DFT results

Within transition-state theory on optB88-vdW//r²SCAN+rVV10, tetrakis(dimethylamido)hafnium adsorbed on a full inhibitor layer of (dimethylamino)dimethyl(3,3,3-trifluoropropyl)silane (bound by SiMe2(C2H4CF3)(NMe2) → SiC6H13NF3* + CH3*; 1.3 per nm²) on W (110), bare (A = 1.48 nm² per cell) (remark: not checked against measurements; the inhibitors move aside, over an unknown barrier; with estimated vibrations) is found to have an Arrhenius parameter E_a of molecular desorption at 250 °C of 1.27 eV, a log10 of the rate coefficient for molecular desorption in s⁻¹ at 150 °C of 3.9, a log10 of the rate coefficient for molecular desorption in s⁻¹ at 250 °C of 6.9 and a log10 of the rate coefficient for molecular desorption in s⁻¹ at 350 °C of 8.8.

Within transition-state theory on r²SCAN+rVV10, Mo(CO)6 adsorbed on a full inhibitor layer of trimethoxy(phenyl)silane (bound by SiPh(OMe)3 + H* → SiC8H11O2* + CH4O; 1.8 per nm²) on amorphous Al2O3 with 7.2 OH per nm² (1.11 nm² cell) (remark: not checked against measurements; one patch of a glass that a learned potential made; the slab has a lower form; with estimated vibrations) is found to have an Arrhenius parameter E_a of molecular desorption at 250 °C of 0.50 eV, a log10 of the attempt frequency for molecular desorption in s⁻¹ at 250 °C of 16.4, a log10 of the rate coefficient for molecular desorption in s⁻¹ at 150 °C of 10.5, a log10 of the rate coefficient for molecular desorption in s⁻¹ at 250 °C of 11.6 and a log10 of the rate coefficient for molecular desorption in s⁻¹ at 350 °C of 12.4.

Trimethoxy(propyl)silane adsorbed on uncovered cubic TaN(100) in a distorted form (A = 1.54 nm² per cell) was studied in transition-state theory on r²SCAN+rVV10 (remark: not checked against measurements; a structure isn't fully relaxed; the ideal slab's distortion is peculiar to this cell), where its Arrhenius parameter E_a of molecular desorption at 250 °C equals 3.17 eV, its log10 of the attempt frequency for molecular desorption in s⁻¹ at 250 °C equals 21.8, its log10 of the rate coefficient for molecular desorption in s⁻¹ at 150 °C equals -16.0, its log10 of the rate coefficient for molecular desorption in s⁻¹ at 250 °C equals -8.7, its log10 of the rate coefficient for molecular desorption in s⁻¹ at 350 °C equals -3.8 and its log10 of the rate coefficient for molecular desorption in s⁻¹ at 450 °C equals -0.3.

Si(NCO)4 adsorbed on a full inhibitor layer of aniline (bound by aniline → C6H6N* + ½ H2; 2.6 per nm²), less one molecule per cell, on bare Mo(110) (1.54 nm² cell) was studied in transition-state theory on rev-vdW-DF2//r²SCAN+rVV10 (remark: not checked against measurements; with estimated vibrations), where its Arrhenius parameter E_a of molecular desorption at 250 °C equals 2.77 eV, its log10 of the rate coefficient for molecular desorption in s⁻¹ at 150 °C equals -9.4, its log10 of the rate coefficient for molecular desorption in s⁻¹ at 250 °C equals -3.0 and its log10 of the rate coefficient for molecular desorption in s⁻¹ at 350 °C equals 1.3.

Within transition-state theory on r²SCAN+rVV10, MoCl5 adsorbed on a full inhibitor layer of diethyl disulfide (bound by Et2S2 → 2 C2H5S*; 2.8 per nm²), less one molecule per cell, on clean TiN(100) surface (A = 1.78 nm² per cell) (remark: not checked against measurements; the adsorbed precursor is ionized, so this holds only at about one per cell; with estimated vibrations) is found to have an Arrhenius parameter E_a of molecular desorption at 400 °C of 1.84 eV, a log10 of the attempt frequency for molecular desorption in s⁻¹ at 400 °C of 16.8, a log10 of the rate coefficient for molecular desorption in s⁻¹ at 250 °C of -0.9, a log10 of the rate coefficient for molecular desorption in s⁻¹ at 400 °C of 3.1 and a log10 of the rate coefficient for molecular desorption in s⁻¹ at 550 °C of 5.6.

H2O adsorbed on a full inhibitor layer of pyridine (bound by pyridine → C5H4N* + H*; 2.0 per nm²) on amorphous MoO3 with 4.1 × 10¹⁴ OH/cm² (model of Mo native oxide) (A = 1.46 nm² per cell) was studied in transition-state theory on rev-vdW-DF2//r²SCAN+rVV10 (remark: r2SCAN+rVV10 missed its lab check on layers' densities and losses; a structure isn't fully relaxed; its electronic state is in doubt; one patch of a glass that a learned potential made), where its Arrhenius parameter E_a of molecular desorption at 250 °C equals 0.37 eV, its log10 of the rate coefficient for molecular desorption in s⁻¹ at 150 °C equals 11.3, its log10 of the rate coefficient for molecular desorption in s⁻¹ at 250 °C equals 12.2, its log10 of the rate coefficient for molecular desorption in s⁻¹ at 350 °C equals 12.8 and its log10 of the rate coefficient for molecular desorption in s⁻¹ at 450 °C equals 13.1.

Within transition-state theory on r²SCAN+rVV10, HfCl4 adsorbed on a full inhibitor layer of (dimethylamino)trimethylsilane (bound by SiMe3(NMe2) → SiC5H14N* + ½ H2; 1.9 per nm²), less one molecule per cell, on Ir (111), bare (A = 1.59 nm² per cell) (remark: not checked against measurements; with estimated vibrations) is found to have an Arrhenius parameter E_a of molecular desorption at 250 °C of 2.51 eV, a log10 of the attempt frequency for molecular desorption in s⁻¹ at 250 °C of 17.3, a log10 of the rate coefficient for molecular desorption in s⁻¹ at 150 °C of -12.6, a log10 of the rate coefficient for molecular desorption in s⁻¹ at 250 °C of -6.9 and a log10 of the rate coefficient for molecular desorption in s⁻¹ at 350 °C of -3.0.

Within transition-state theory on rev-vdW-DF2//r²SCAN+rVV10, HfCl4 adsorbed on a full inhibitor layer of trichloro(propyl)silane (bound by Si(nPr)Cl3 + H* → SiC3H7Cl2* + HCl; 2.5 per nm²), less one molecule per cell, on amorphous HfO2 with 6.7 OH per nm² (1.19 nm² cell) (remark: not checked against measurements; one patch of a glass that a learned potential made; with estimated vibrations) is found to have an Arrhenius parameter E_a of molecular desorption at 250 °C of 1.49 eV, a log10 of the rate coefficient for molecular desorption in s⁻¹ at 150 °C of 0.6, a log10 of the rate coefficient for molecular desorption in s⁻¹ at 250 °C of 4.0 and a log10 of the rate coefficient for molecular desorption in s⁻¹ at 350 °C of 6.3.

Bis(ethylbenzene)molybdenum adsorbed on dried amorphous SiO2, with strained, exposed Si and 1.4 free OH per nm² (1.45 nm² cell) was studied in transition-state theory on r²SCAN+rVV10 (remark: not checked against measurements; one patch of a glass that a learned potential made; the slab has a lower form), where its Arrhenius parameter E_a of molecular desorption at 250 °C equals 0.91 eV, its log10 of the attempt frequency for molecular desorption in s⁻¹ at 250 °C equals 19.0, its log10 of the rate coefficient for molecular desorption in s⁻¹ at 150 °C equals 8.1, its log10 of the rate coefficient for molecular desorption in s⁻¹ at 250 °C equals 10.2, its log10 of the rate coefficient for molecular desorption in s⁻¹ at 350 °C equals 11.6 and its log10 of the rate coefficient for molecular desorption in s⁻¹ at 450 °C equals 12.6.

Within transition-state theory on r²SCAN+rVV10, H2 adsorbed on amorphous Si3N4 with 4.3 NH2 and 4.3 NH per nm², carrying the product of N-H* + CoCp2 → N-Co(C5H5)* + CpH (A = 1.16 nm² per cell) (remark: not checked against measurements; a bond of the adsorbed molecule is much longer than in the gas; includes a rearrangement of the surface; one patch of a glass that a learned potential made; the precursor's own reaction is doubtful; the reference surface relaxed to a lower form; the slab has a lower form) is found to have an Arrhenius parameter E_a of molecular desorption at 250 °C of 0.28 eV, a log10 of the attempt frequency for molecular desorption in s⁻¹ at 250 °C of 15.7, a log10 of the rate coefficient for molecular desorption in s⁻¹ at 150 °C of 12.3 and a log10 of the rate coefficient for molecular desorption in s⁻¹ at 250 °C of 13.0.

Tricarbonyl(trimethylenemethane)ruthenium adsorbed on a full inhibitor layer of 1,2-ethanedithiol (bound by ethanedithiol → C2H5S2* + ½ H2; 3.2 per nm²), less one molecule per cell, on Ru (0001), bare (A = 1.57 nm² per cell) was studied in transition-state theory on r²SCAN+rVV10 (remark: not checked against measurements; the inhibitors move aside, over an unknown barrier; with estimated vibrations), where its Arrhenius parameter E_a of molecular desorption at 250 °C equals 3.02 eV, its log10 of the attempt frequency for molecular desorption in s⁻¹ at 250 °C equals 18.2, its log10 of the rate coefficient for molecular desorption in s⁻¹ at 150 °C equals -17.8, its log10 of the rate coefficient for molecular desorption in s⁻¹ at 250 °C equals -10.9 and its log10 of the rate coefficient for molecular desorption in s⁻¹ at 350 °C equals -6.2.

Within transition-state theory on optB88-vdW//r²SCAN+rVV10, Mo(C6H6)2 adsorbed on wz-CoO(0001) with 5.7 bridging OH nm⁻², as a model of the native oxide on cobalt (A = 1.40 nm² per cell) (remark: not checked against measurements; a structure isn't fully relaxed; this method nearly closes the oxide's gap) is found to have an Arrhenius parameter E_a of molecular desorption at 250 °C of 0.76 eV, a log10 of the rate coefficient for molecular desorption in s⁻¹ at 150 °C of 7.4, a log10 of the rate coefficient for molecular desorption in s⁻¹ at 250 °C of 9.2, a log10 of the rate coefficient for molecular desorption in s⁻¹ at 350 °C of 10.4 and a log10 of the rate coefficient for molecular desorption in s⁻¹ at 450 °C of 11.2.

Mo(CO)6 adsorbed on hydroxylated wurtzite ZnO(0001), with 5.6 bridging OH per nm² (1.08 nm² cell) was studied in transition-state theory on optB88-vdW//r²SCAN+rVV10 (remark: not checked against measurements; the polar slab has an unscreened field), where its Arrhenius parameter E_a of molecular desorption at 250 °C equals 0.46 eV, its log10 of the rate coefficient for molecular desorption in s⁻¹ at 150 °C equals 11.4 and its log10 of the rate coefficient for molecular desorption in s⁻¹ at 250 °C equals 12.5.

Tetrakis(dimethylamido)hafnium adsorbed on a full inhibitor layer of aniline (bound by aniline → C6H6N* + ½ H2; 3.7 per nm²) on Cu (110), bare (A = 1.08 nm² per cell) was studied in transition-state theory on optB88-vdW//r²SCAN+rVV10 (remark: not checked against measurements; with estimated vibrations), where its Arrhenius parameter E_a of molecular desorption at 250 °C equals 0.90 eV, its log10 of the rate coefficient for molecular desorption in s⁻¹ at 150 °C equals 8.3, its log10 of the rate coefficient for molecular desorption in s⁻¹ at 250 °C equals 10.4 and its log10 of the rate coefficient for molecular desorption in s⁻¹ at 350 °C equals 11.8.

H2O adsorbed on a full inhibitor layer of butanethiol (bound by BuSH + OH* → C4H9S* + H2O; 3.8 per nm²) on OH-terminated disordered RuO2 layer on Ru(0001) at 3.8 OH/nm², modelling native ruthenium oxide (A = 1.57 nm² per cell) was studied in transition-state theory on r²SCAN+rVV10 (remark: this method missed its lab check on layers' densities and losses; its electronic state is in doubt; one patch of a glass that a learned potential made), where its Arrhenius parameter E_a of molecular desorption at 250 °C equals 0.87 eV, its log10 of the attempt frequency for molecular desorption in s⁻¹ at 250 °C equals 17.3, its log10 of the rate coefficient for molecular desorption in s⁻¹ at 150 °C equals 6.9, its log10 of the rate coefficient for molecular desorption in s⁻¹ at 250 °C equals 8.9, its log10 of the rate coefficient for molecular desorption in s⁻¹ at 350 °C equals 10.2 and its log10 of the rate coefficient for molecular desorption in s⁻¹ at 450 °C equals 11.2.

MoO2Cl2 adsorbed on a full inhibitor layer of butylphosphonic acid (bound by BuPO3H2 + OH* → PC4H10O3* + H2O; 1.4 per nm²), less one molecule per cell, on amorphous WO3 with 4.1 OH per nm² (a model of tungsten's native oxide) (1.46 nm² cell) was studied in transition-state theory on rev-vdW-DF2//r²SCAN+rVV10 (remark: not checked against measurements; one patch of a glass that a learned potential made; with estimated vibrations), where its Arrhenius parameter E_a of molecular desorption at 400 °C equals 0.66 eV, its log10 of the rate coefficient for molecular desorption in s⁻¹ at 250 °C equals 11.5 and its log10 of the rate coefficient for molecular desorption in s⁻¹ at 400 °C equals 12.9.

(benzene)(1,3-cyclohexadiene)ruthenium adsorbed on hydroxylated m-ZrO2(-111) surface (4.5 bridging OH/nm²) (A = 1.33 nm² per cell) was studied in transition-state theory on r²SCAN+rVV10 (remark: not checked against measurements), where its Arrhenius parameter E_a of molecular desorption at 250 °C equals 0.87 eV, its log10 of the attempt frequency for molecular desorption in s⁻¹ at 250 °C equals 18.1, its log10 of the rate coefficient for molecular desorption in s⁻¹ at 150 °C equals 7.7, its log10 of the rate coefficient for molecular desorption in s⁻¹ at 250 °C equals 9.7, its log10 of the rate coefficient for molecular desorption in s⁻¹ at 350 °C equals 11.0 and its log10 of the rate coefficient for molecular desorption in s⁻¹ at 450 °C equals 12.0.

Within transition-state theory on optB88-vdW//r²SCAN+rVV10, bis(cyclopentadienyl)dimethylhafnium adsorbed on Co (0001), bare (A = 0.84 nm² per cell) (remark: not checked against measurements) is found to have an Arrhenius parameter E_a of molecular desorption at 250 °C of 1.01 eV, a log10 of the rate coefficient for molecular desorption in s⁻¹ at 150 °C of 6.5, a log10 of the rate coefficient for molecular desorption in s⁻¹ at 250 °C of 8.8, a log10 of the rate coefficient for molecular desorption in s⁻¹ at 350 °C of 10.4 and a log10 of the rate coefficient for molecular desorption in s⁻¹ at 450 °C of 11.5.

Within transition-state theory on optB88-vdW//r²SCAN+rVV10, MoF6 adsorbed on Si0.5Ge0.5(100)-(2×1), with one H on each dimer atom (1.22 nm² cell) (remark: not checked against measurements; an electron probably moves on adsorption; one random arrangement of the alloy) is found to have an Arrhenius parameter E_a of molecular desorption at 250 °C of 0.67 eV, a log10 of the rate coefficient for molecular desorption in s⁻¹ at 150 °C of 6.9, a log10 of the rate coefficient for molecular desorption in s⁻¹ at 250 °C of 8.4, a log10 of the rate coefficient for molecular desorption in s⁻¹ at 350 °C of 9.4 and a log10 of the rate coefficient for molecular desorption in s⁻¹ at 450 °C of 10.1.